DFT results

Within harmonic transition-state theory on rev-vdW-DF2, the reaction SiH3SiH2SiH2* → SiH2SiH2* + SiH3* on Co/Si-terminated CoSi2(110) (remark: this method missed its lab check on barriers; the barrier may be far too high, as the path may not begin at the reactant's lowest pose; no saddle, as the path falls straight to the products) is found to have a log10 of the reverse reaction rate per site in s⁻¹ at unit coverages and 300 °C of 1.4.
Within harmonic transition-state theory on rev-vdW-DF2, the reaction Ni(iPr-dad)* → Ni* + iPr-dad* on Al-terminated Ni2Al3(10-11) (iPr-dad: 1,4-diisopropyl-1,4-diazabutadiene) (remark: this method missed its lab check on barriers; the surface itself rearranges; the barrier may be far too high, as the top wasn't joined to the reactant; no saddle, as the path falls straight to the products) is found to have a log10 of the reverse reaction rate per site in s⁻¹ at unit coverages and 300 °C of 7.4.
Within harmonic transition-state theory on rev-vdW-DF2, the elementary step O3* → O2* + O* on PF3-covered Ir(111) with 2.9 preadsorbed PF3 per nm² (supercell area of 1.03 nm²) (remark: this method missed its lab check on clean surfaces' barriers; no saddle, as the path falls straight to the products) is found to have a log10 of the reverse reaction rate per site in s⁻¹ at unit coverages and 300 °C of -4.7 and a base-10 logarithm of the reaction probability per incident gas molecule at 300 °C, if not blocked by the layer of 0.0.
Within harmonic transition-state theory on r²SCAN+rVV10//rev-vdW-DF2, the reaction Al(CH3)3Cl* + Rh(PF3)2* → Rh(CH3)(PF3)2* + Al(CH3)2Cl* on Rh(100) (remark: the same calculation in rev-vdW-DF2 missed its lab check on barriers; a bond is so stretched that an adsorbate may be little more than its pieces; only an estimate, as no saddle converged) is found to have a log10 of the reverse reaction rate per site in s⁻¹ at unit coverages and 300 °C of -3.1.
the elementary step SiH3Cl(ads) → SiH2Cl(ads) + H(ads) on CO-precovered (5.7 nm⁻²) δ-Ni2Si(100) with Ni termination, indexed in the b < a < c setting (supercell area of 1.05 nm²) was studied in harmonic transition-state theory on RPBE//rev-vdW-DF2 (remark: the layer rearranges into a higher form than its reference, and a lower one may exist), where its log10 of the reverse reaction rate per site in s⁻¹ at unit coverages and 300 °C equals 13.1 and its base-10 logarithm of the reaction probability per incident gas molecule at 300 °C, if not blocked by the layer equals -0.5.
Within harmonic transition-state theory on rev-vdW-DF2, the reaction HfCp2(NH)Cl* → HfCp2(NH)* + Cl* on Hf/N-terminated HfN(100) (remark: this method missed its lab check on barriers; an adsorbate's ring lies on the surface, and has nearly left its metal) is found to have a log10 of the reverse reaction rate per site in s⁻¹ at unit coverages and 300 °C of 6.4.
Within harmonic transition-state theory on optB88-vdW//rev-vdW-DF2, the reaction NiCp(NO)* → Ni(Cp)* + NO* on Al-terminated NiAl(100) (remark: the same calculation in rev-vdW-DF2 missed its lab check on barriers; it probably has a faster way to split; no saddle, as the path falls straight to the products) is found to have a log10 of the reverse reaction rate per site in s⁻¹ at unit coverages and 300 °C of -1.3 and a log10 of the reaction probability per gas-surface collision at 300 °C of 0.0.
the reaction Al(iPr-amd)(CH3)2* → Al(iPr-amd)(CH3)* + CH3* on Al/Cu-terminated θ-CuAl2(101) (iPr-amd: N,N'-diisopropylacetamidinate) was studied in harmonic transition-state theory on RPBE//rev-vdW-DF2 (remark: an earlier saddle may be higher; no saddle was found on the path), where its log10 of the reverse reaction rate per site in s⁻¹ at unit coverages and 300 °C equals 4.9 and its log10 of the reaction probability per gas-surface collision at 300 °C equals -17.6.
the step in which adsorbed Al(CH3)2Cl and adsorbed RuCl4 react to give adsorbed Al(CH3)2Cl2 and adsorbed RuCl3 on Al/Ru-terminated RuAl(110) was studied in harmonic transition-state theory on r²SCAN+rVV10//rev-vdW-DF2 (remark: the same calculation in rev-vdW-DF2 missed its lab check on barriers; a bond is so stretched that an adsorbate may be little more than its pieces; the energy of spin polarization is rev-vdW-DF2's; close to its periodic image, so may depend on the cell's size; only an estimate, as no saddle converged; the slab's lower magnetic state isn't used; further bonds break past the saddle), where its log10 of the reverse reaction rate per site in s⁻¹ at unit coverages and 300 °C equals 5.2.
Si2H6* → 2 SiH3* over Si-terminated NbSi2(10-12) bearing 7.8 CH3O per nm² (supercell area of 1.53 nm²) was studied in harmonic transition-state theory on r²SCAN+rVV10//rev-vdW-DF2 (remark: the same calculation in rev-vdW-DF2 missed its lab check on clean surfaces' barriers; the surface itself rearranges; the layer rearranges into a higher form than its reference, and a lower one may exist; the barrier may be too low, as DFT didn't follow the whole path), where its log10 of the reverse reaction rate per site in s⁻¹ at unit coverages and 300 °C equals -10.2.
the dissociation of Ti(CH3)Cl* into TiCl* and CH3* on the Al-terminated Al3Ti(110) slab precovered by Al(CH3) at 5.7 per nm² (supercell area of 1.4 nm²) was studied in harmonic transition-state theory on r²SCAN+rVV10//rev-vdW-DF2 (remark: the same calculation in rev-vdW-DF2 missed its lab check on clean surfaces' barriers; the layer rearranges into a lower form than its reference; the layer has a lower arrangement that the search missed; the saddle has no imaginary mode on a rigid slab; the search may have missed a lower arrangement of the layer), where its log10 of the reverse reaction rate per site in s⁻¹ at unit coverages and 300 °C equals 5.7.
Within harmonic transition-state theory on RPBE//rev-vdW-DF2, the elementary step cyclo[CH(SiI2)CHCHCHCH]_ads → cyclo[CH(SiI)CHCHCHCH]_ads + I_ads at the Si-terminated Mo5Si3(110) surface (remark: a bond is so stretched that an adsorbate may be little more than its pieces; only an estimate, as no saddle converged) is found to have a log10 of the reverse reaction rate per site in s⁻¹ at unit coverages and 300 °C of 8.3.